r2SCAN gives RhPt9In2 intermetallic in #123 a nearest neighbours (Pt–Pt) of 2.76 Å, a nearest neighbours (Rh–Pt) of 2.76 Å and a nearest neighbours (Pt–In) of 2.82 Å. r2SCAN gives La3CuZn2 intermetallic in #123 an absorption of a small sphere in water (400 to 700 nm) of 21 μm²/μm³ and an absorption of a small sphere in water (700 to 1350 nm) of 5.7 μm²/μm³. r2SCAN gives NbVNi6 in Pmm2 a volume of 11.5 Å³ per atom. r2SCAN+rVV10 predicts that LaPdBi2 intermetallic in #139 has a width of hyperbolic range of 0.00 eV and a mean interband ε2 from 800 to 2500 nm of 34. r2SCAN gives Fr2Cd2O3 (francium cadmium oxide) in #12 a mean Bader charge (Fr) of 0.81 e, a mean Bader charge (Cd) of 1.10 e and a mean Bader charge (O) of -1.28 e. r2SCAN predicts that Ba2Zn3Al intermetallic in #8 has an interband ε2 (0.5 eV) of 50, an interband ε2 (0.75 eV) of 49, an interband ε2 (1 eV) of 35, an interband ε2 (1.25 eV) of 24, an interband ε2 (1.5 eV) of 20 and an interband ε2 (2 eV) of 14. r2SCAN+rVV10 shifted to the HSE06 gap gives C14H18N2O5 in P-1 a refractive index at 589 nm (at 54° from c) of 1.68, a refractive index at 589 nm (at 19° from b) of 1.72 and a refractive index at 589 nm (at 37° from c) of 1.91. r2SCAN+rVV10 gives Ba3PdAs2 in Pnma a distance to the next valence band of 0.00 eV. r2SCAN gives MgVPd2 intermetallic in #123 a colour CIELAB (L*) of 83, a colour CIELAB (a*) of -1, a colour CIELAB (b*) of 4 and a colour CIELAB (C*) of 4. r2SCAN gives Ca2RhPt3As4 (calcium rhodium platinum arsenide) in #115 a volume of 18.9 Å³ per atom. r2SCAN predicts that Ba2CdRuO6 (barium cadmium ruthenium oxide) in #12 has a magnetic moment of 0.20 μB per atom. r2SCAN+rVV10 predicts that C6H10ClN3 in #15 has an electrons per atom (filled shells, Cl 3p) of 5.7 and a band centre from the valence band top (filled shells, Cl 3p) of -0.52 eV. r2SCAN gives RbNaCN2 in #13 a volume of 17.3 Å³ per atom. r2SCAN gives 121Sb Mössbauer spectroscopy of La3Co3Sb (lanthanum cobalt antimonide) in #11 an isomer shift against InSb (Sb) of 1.18 mm/s, a quadrupole coupling (Sb) of 2.61 mm/s, a field gradient Vzz (Sb) of -5.96 ×10²¹ V/m² and a field gradient's asymmetry (Sb) of 0.32. r2SCAN+rVV10 gives Na3OsCl8 (sodium osmium chloride) in #21 a sizes of spin moments (with spin-orbit coupling, Os) of 1.52 μB. r2SCAN gives Ti4NiAg intermetallic in #123 a mean Bader basin volume (Ti) of 13.8 Å³, a mean Bader basin volume (Ni) of 17.7 Å³ and a mean Bader basin volume (Ag) of 22.0 Å³. r2SCAN predicts that Sc6Ni2Rh intermetallic in #71 has an absorption of a small sphere in water (400 to 700 nm) of 16 μm²/μm³ and an absorption of a small sphere in water (700 to 1350 nm) of 4.8 μm²/μm³. r2SCAN+rVV10 gives CdPaI2F6 in #65 a mean Bader basin volume (Cd) of 16.8 Å³, a mean Bader basin volume (Pa) of 15.9 Å³, a mean Bader basin volume (I) of 40.9 Å³ and a mean Bader basin volume (F) of 17.2 Å³. r2SCAN predicts that SrRh2(P2O7)2 in #2 has a field gradient Vzz (Sr) of -10.9 ×10²¹ V/m², a field gradient's asymmetry (Sr) of 0.91, a quadrupole coupling size (Sr) of 80.2 MHz and a highest NQR line (Sr) of 12.4 MHz. r2SCAN predicts that ZrCu7Al5 in Imm2 has a calculated band gap of 0.00 eV. r2SCAN predicts that Y2AgZn3 intermetallic in #69 has a formation energy of -0.39 eV per atom. r2SCAN+rVV10 predicts that C2H12O4S in #14 has an elastic constant (C46) of 0.3 GPa. r2SCAN gives Mn2PdPt3 intermetallic in #26 a nearest neighbours (Mn–Pd) of 2.69 Å and a nearest neighbours (Mn–Pt) of 2.70 Å. r2SCAN gives Sc5ZrAl3 intermetallic in #193 a states at the Fermi level of 0.83 per eV per atom.